DFT results

monolayer WS2 on a polar monolayer of CuInP2S6 (2×2 on 1×1 cells, the polar layer strained to fit, as the polar layer's dipole switches from away from WS2 to toward it) was studied in HSE06-D3(BJ) on r2SCAN+rVV10 geometries (remark: not checked against measurements), where its Δ[φ(vacuum above) − φ(vacuum below)] equals 1.016 V.
Within HSE06-D3(BJ) on r2SCAN+rVV10 geometries, a WS2/CuBiP2S6 heterostructure (monolayer on polar monolayer) (2×2/1×1 stack, matching strain applied to the polar layer, its polarization P switched away → toward WS2) (remark: not checked against measurements) is found to have a Δ[φ(vacuum above) − φ(vacuum below)] of 0.565 V.
Within HSE06-D3(BJ) on r2SCAN+rVV10 geometries, a GaS/CuInP2S6 heterostructure (monolayer on polar monolayer) (√3×√3 on 1×1 cells, rotated by 30°, the polar layer strained to fit, as the polar layer's dipole switches from away from GaS to toward it) (remark: not checked against measurements) is found to have a Δ[φ(vacuum above) − φ(vacuum below)] of 1.087 V.